Simulation summary

Sr3Ga3SbSi2O14 [P321], Mn on Ga's site, in the growth that favours it most
functional: r²SCAN with HSE06 band edges
remark: further charges may be stable
formation energy with Fermi level at valence band top (charge 0): 0.31 eV

VMnNiPt [Pmmm]
functional: r²SCAN with spin–orbit coupling
orbital moments (spins along a, Ni): 0.012 μB

monoclinic Ba₆Te₅Se [C2/m]
functional: HSE06 with spin–orbit coupling
undoped Seebeck coefficient (900 K): -359 μV/K

β-Si₃N₄, O_N–C_N complex
functional: r2SCAN
remark: C_N–O_N(-1) is lower with its parts further apart
metastable transition level above valence band (0/-1): 4.16 eV

monoclinic LaCu₂F₈ [C2]
functional: r2SCAN
states at the Fermi level per eV per atom of its element (La 5d): 0.007
states at the Fermi level per eV per atom of its element (La 4f): 0.003
states at the Fermi level per eV per atom of its element (Cu 3d): 0.65
states at the Fermi level per eV per atom of its element (F 2p): 0.060

tetragonal EuCuTeF [P4/nmm]
functional: r²SCAN with spin–orbit coupling
magnetic anisotropy constant: -0.44 MJ/m³
magnetic anisotropy energy: -0.22 meV per magnetic atom

monoclinic BaSr₂Zn₂ [C2/m]
functional: r2SCAN
quadrupole coupling size (Sr): 21.4 MHz
highest NQR line (Sr): 3.30 MHz

MgPSe₃/BiTeBr vdW heterojunction
functional: HSE06 with a spin-orbit shift
computed lower sheet's gap: 1.226 eV
computed upper sheet's gap: 3.039 eV

rhombohedral ZnIn₂GeO₆ [R3]
functional: r2SCAN
hole polaron mass: 7.2 m_e

orthorhombic NiAuIn₂ [Imm2], 197Au Mössbauer parameters
functional: r2SCAN
quadrupole splitting (Au): 1.52 mm/s
field gradient Vzz (Au): 12.7 ×10²¹ V/m²
field gradient's asymmetry (Au): 0.92

La2Pt4CuSb3 [P-4m2]
functional: r2SCAN
field gradient's asymmetry (La): 0.21

tetragonal Ca₅Ge₂Sb [I4/mcm]
functional: r2SCAN
nearest neighbours (Ge–Ge): 2.66 Å
nearest neighbours (Ca–Ge): 3.08 Å
nearest neighbours (Ca–Sb): 3.33 Å

hexagonal Zr₄AuInC₂ [P6̄m2]
functional: r2SCAN
universal anisotropy index: 0.96

monoclinic Tb₃ONSe₂ [C2/m], Se_N defect, in the growth environment that most promotes this defect
functional: r²SCAN with HSE06 band edges
remark: further charges may be stable
formation energy with Fermi level at valence band top (charge +1): -1.08 eV
formation energy with Fermi level at valence band top (charge 0): 1.79 eV

tetragonal Y₄ScAg [P4/mmm]
functional: r2SCAN
electrons outside the atoms per formula unit: 0.39

film of amorphous SrₓCa₁₋ₓO (x = 0.6) on GaN
functional: r²SCAN with hybrid band edges
remark: a learned potential made the glass; this method missed its lab check
hole barrier: -0.001 eV

rhombohedral Bi₄Te₃Se₃ [R3m], holes
functional: r²SCAN with spin–orbit coupling
remark: The undoped crystal's own electrons and holes change the coefficient by 10 μV/K or more up to 10¹⁹ per cm³ at 300 K, up to 10²⁰ at 600 K and up to 10²⁰ at 900 K, and the second set's often at heavier doping and lower temperature too. Those values hang on the gap, and on giving electrons and holes the same relaxation time. r2SCAN usually makes a gap too narrow. HSE06 gives these bands a gap of 0.17 eV
Seebeck coefficient at 900 K (doping 1e+18 per cm³): 1 μV/K
Seebeck coefficient at 900 K (doping 1e+19 per cm³): 25 μV/K

cubic Ti₆ZnSb [Pm3̄]
functional: r2SCAN
states at the Fermi level: 0.94 per eV per atom

Ga4AsP3 [P-43m]
functional: HSE06 with spin–orbit coupling
undoped Seebeck coefficient (900 K): 28 μV/K

MnFe5Al6 [Cmmm]
functional: r²SCAN with spin–orbit coupling
orbital moments (spins along b, Mn): 0.017 μB
orbital moments (spins along a, Mn): 0.018 μB

rhombohedral BaTiF₆ [R3̄m], Ta_Ti defect, in the growth environment that most promotes this defect
functional: r²SCAN with HSE06 band edges
remark: further charges may be stable; Its formation energy is below zero at every Fermi level, so either the crystal takes up this defect in bulk, or a competing phase that would limit it isn't listed
formation energy with Fermi level at valence band top (charge 0): -0.19 eV

monoclinic Rb₆Cl₅ [C2/m]
functional: r²SCAN+rVV10
electron mass (at 3° from a): 1.1 m_e
electron mass (at 3° from the normal to the ab plane): 1.9 m_e
electron mass (along b): 2.0 m_e

orthorhombic Ba₃Ti₂O₇ [Fmm2], Tiᵢ defect, in the growth environment that most promotes this defect
functional: r²SCAN with HSE06 band edges
remark: further charges may be stable
formation energy with Fermi level in mid gap: -2.56 eV

hexagonal Y₃IrPtAgIn₃ [P6̄]
functional: r2SCAN
lowest plasmon: 11.88 eV
width of hyperbolic range: 0.00 eV